Simulation summary

HSE06 run on BaCu2GeS4 in I-42m (remark: doubtful: two programs disagree under PBEsol) finished: k (589 nm) = 0.000, n(193 nm) = 2.608
HSEsol run on L12 Ni3Sn in Pm-3m (remark: doubtful: the average over energy may be far from the value at the Fermi level itself, and can even change the other way) finished: N(E) within ~0.2 eV of EF = 0.374 states/eV per atom
MACE-MPA-0 (machine-learned potential) run on SrPbSn2O6 in P4/nbm finished: highest zone-center phonon frequency of the computed cell = 697.3 cm-1, energy relative to the ordered I-42m structure = 0.583 meV per atom
SevenNet-l3i5 (machine-learned potential) run on Co4ZnSi3 in R3 finished: C44 = 74.89 GPa, Poisson's ratio (Voigt–Reuss–Hill average) = 0.326, polycrystalline longitudinal sound velocity = 6.557 km s⁻¹, aggregate shear-wave velocity VS = 3.332 km s⁻¹, Debye temperature from elastic constants = 496.2 K